DFT results

According to r2SCAN meta-GGA, La2YAs2 in R-3m has a net magnetic moment μ of 0.00 Bohr magnetons per atom.
According to r2SCAN meta-GGA, monoclinic Ag8Al3 in C2/m, no. 12 has a net magnetic moment μ of 0.00 Bohr magnetons per atom.
At the r2SCAN+rVV10 level, monoclinic BaSrGdBiO6 in P2_1, no. 4 (remark: the magnetic order is undecided) shows a net magnetic moment μ of 0.00 Bohr magnetons per atom.
According to r2SCAN0, triclinic Ba7Sr8SbO2(O2)15 in P1, no. 1 (remark: the magnetic order is undecided) has a net magnetic moment μ of 0.02 Bohr magnetons per atom.
At the HSEsol level, tetragonal CaAg8Al7Te16 in I-4, no. 82 shows a net magnetic moment μ of 0.00 Bohr magnetons per atom.
At the DFT (PBEsol) level, tetragonal La3Cr2N6 in I4/mmm, no. 139 shows a net magnetic moment μ of 0.00 Bohr magnetons per atom.
According to r2SCAN meta-GGA, Fe2Co5Si in Pbam has a net magnetic moment μ of 1.65 Bohr magnetons per atom.
According to r2SCAN+rVV10, monoclinic Cu2ZrSe3 in C2/m, no. 12 has a net magnetic moment μ of 0.00 Bohr magnetons per atom.
At the r2SCAN+rVV10 level, UZrC2 in R-3m shows a net magnetic moment μ of 0.00 Bohr magnetons per atom.
At the rev-vdW-DF2 level, tetragonal LiBiO2 in P4/nmm, no. 129 shows a net magnetic moment μ of 0.00 Bohr magnetons per atom.
At the r2SCAN meta-GGA level, orthorhombic V6SiC4 in Cmcm, no. 63 shows a net magnetic moment μ of 0.00 Bohr magnetons per atom.
At the r2SCAN meta-GGA level, EuPd2Al in Pnma (remark: the magnetic order is undecided) shows a net magnetic moment μ of 1.75 Bohr magnetons per atom.
According to r2SCAN+rVV10, tetragonal Cd12Zn3PdTe16 in I-42m, no. 121 has a net magnetic moment μ of 0.00 Bohr magnetons per atom.
At the r2SCAN meta-GGA level, orthorhombic Zr4Al3Ge in Pmm2, no. 25 shows a net magnetic moment μ of 0.00 Bohr magnetons per atom.
According to r2SCAN meta-GGA, tetragonal ordered In0.5Al0.5Sb in I-42d, no. 122 has a net magnetic moment μ of 0.00 Bohr magnetons per atom.
According to r2SCAN meta-GGA, Mg14GaAl in P-6m2 has a net magnetic moment μ of 0.00 Bohr magnetons per atom.
According to r2SCAN0, tetragonal Sr23Ca9O32 in P4/mmm, no. 123 has a net magnetic moment μ of 0.00 Bohr magnetons per atom.
According to r2SCAN meta-GGA, triclinic DyPd7Au4 in P-1, no. 2 (remark: 4f moments left out) has a net magnetic moment μ of 0.00 Bohr magnetons per atom.
According to DFT-LDA, hexagonal Nb3AlC2 in P6_3/mmc, no. 194 has a net magnetic moment μ of 0.00 Bohr magnetons per atom.
According to r2SCAN+rVV10, Ag2MgSnTe4 in I-42m has a net magnetic moment μ of 0.00 Bohr magnetons per atom.
According to r2SCAN+rVV10, trigonal LaAgZnAs2 in P3m1, no. 156 has a net magnetic moment μ of 0.00 Bohr magnetons per atom.
According to r2SCAN meta-GGA, triclinic ScTi7Ta8C16 in P-1, no. 2 has a net magnetic moment μ of 0.00 Bohr magnetons per atom.
According to r2SCAN+rVV10, trigonal lithium fluorosilicate in P321, no. 150 has a net magnetic moment μ of 0.00 Bohr magnetons per atom.
According to r2SCAN meta-GGA, eta-Ti4Zn2N has a net magnetic moment μ of 0.00 Bohr magnetons per atom.